rhombohedral Mo₆Al₇ [No. 166] was studied in PET-OMat-S (machine-learned potential), where its bulk modulus equals 162 GPa.
Within DFT (PBEsol), YAuPb [P63/mmc] is found to have a bulk modulus of 79 GPa.
tetragonal Cu₂InGaSe₄ [No. 82] was studied in r2SCAN meta-GGA, where its bulk modulus equals 27 GPa.
Cd7S3Te4 [R3m] was studied in SevenNet-0 (machine-learned potential), where its bulk modulus equals 38 GPa.
tetragonal LiLuH₄ [No. 88] was studied in PET-MAD-S 1.6 (machine-learned potential), where its bulk modulus equals 54 GPa.
cubic KPbF₃ [No. 221] was studied in PBEsol+D3, where its bulk modulus equals 51 GPa.
Within DFT (PBEsol), orthorhombic MoN [No. 62] is found to have a bulk modulus of 365 GPa. As measured, MoN (δ, hexagonal) has a bulk modulus of 345 GPa.
orthorhombic Ag₃CuAl₂ [No. 38] was studied in SevenNet-l3i5 (machine-learned potential), where its bulk modulus equals 101 GPa.